Q: What does PBEsol give for cubic YPt4Cd (F-43m, #216) (compare: elements)?
A: The PBEsol band gap is 0.00 eV.

Q: What does PBEsol give for orthorhombic MoPt2 (Immm, #71) (compare: mixture)?
A: The PBEsol band gap is 0.00 eV.

Q: What does PBEsol give for Rb2KScF6 (R3) (compare: structure)?
A: The PBEsol band gap is 6.48 eV.

Q: What does PBEsol give for monoclinic MgTa3H5 (Cm, #8) (compare: mixture)?
A: The PBEsol band gap is 0.00 eV.

Task: estimate the PBEsol result for tetragonal Cs2PdI2Br4 (I4/mmm, #139) (compare: structure).
Answer: PBEsol band gap 0.00 eV

Task: estimate the PBEsol result for ZrCuZn (Imma) (compare: structure).
Answer: PBEsol band gap 0.00 eV

Q: What does PBEsol give for hexagonal Zr5Al3B (P63/mcm, #193) (compare: mixture)?
A: The PBEsol band gap is 0.00 eV.

Q: What does PBEsol give for tetragonal ScCo2B2 (I4/mmm, #139) (compare: mixture)?
A: The PBEsol band gap is 0.00 eV.